Simulation summary

GeF2 [P212121], +4.5% uniaxial strain along [001] by HSE06@PBE -> calculated min. direct gap 5.562 eV
PbSi₄CGe₄ [Imm2, #44] by LAK (remark: doubtful) -> density of states within about 0.2 eV of the Fermi energy 0.125 states/eV per atom
HgMg2SeTe2 [P3m1] by PBEsol -> V/N 31 A^3/atom
YInGa₂O₆ [R3, #146], biaxially strained by +3% in the (101̄0) plane by PBE -> c lattice constant 14.67 Å, crystallographic density Dx 5.869 g cm⁻³, mean NN distance 2.057 Å, smallest first-neighbour distance of gallium 1.984 Å, longest Ga–neighbour distance in the first coordination sphere 2.245 Å, strain perpendicular to the (101̄0) plane -2.527 %
BaSrZrTiO6 [Pmm2], +1.5% uniaxial strain along [001] by rigid-ion Morse (force field) (remark: doubtful) -> V/N 14 A^3/atom
tungsten diselenide, atomically thin sheet, uniaxial strain of +6% in the sheet plane, transverse to the shortest primitive vector, no Poisson relaxation by r²SCAN -> WF 5.1 eV
MnTe [Fm-3m], +1% biaxial strain in the (111) plane by PBEsol (remark: not the ground state) -> net spin moment 2.1 Bohr magnetons per atom
AgHgPS₃ [Cc, #9] by PBEsol -> heat of formation -0.2 eV/atom
CoNiSi₄ [P4/mmm, #123] by PBEsol -> density of states within about 0.2 eV of the Fermi energy 0.185 states/eV per atom
Ti₂TaVC₄ [C2/m, #12], biaxially strained by -4.5% in the (001) plane, cell otherwise fixed by PBEsol (remark: doubtful) -> energy relative to the unstrained structure 109.0 meV per atom
Mn₂SeO₄F₂ [C2/c, #15] by PBE+U -> heat of formation -2.0 eV/atom
Sn₃Se₂O₄ [C2, #5] by MACE-MPA-0 (machine-learned potential) -> heat of formation -1.0 eV/atom